Within ωB97X-D3(BJ), the product complex of the gas-phase ligand exchange Ir(hfac)(CO)2 + AlCl3 → IrCl(CO)2 + Al(hfac)Cl2 (singlet; hfac: hexafluoroacetylacetonate) is found to have a Ir-O distance (bond that the reaction breaks) of 4.70 Å, a Ir-O Mayer bond order (bond that the reaction breaks) of 0.00, a Al-Cl distance (bond that the reaction breaks) of 2.32 Å, a Al-Cl Mayer bond order (bond that the reaction breaks) of 0.67, a Ir-Cl distance (bond that the reaction forms) of 2.37 Å and a Ir-Cl Mayer bond order (bond that the reaction forms) of 0.51.
Within ωB97X-D3(BJ), the gas-phase oxygen transfer Ir(hfac)(CO) + N2O → IrO(hfac)(CO) + N2 (hfac: hexafluoroacetylacetonate) is found to have a Ir-O distance (new bond in the first product) of 1.77 Å, a Ir-O Mayer bond order (new bond in the first product) of 1.70 and a Hirshfeld charge on the Ir in the first product of 0.25 e.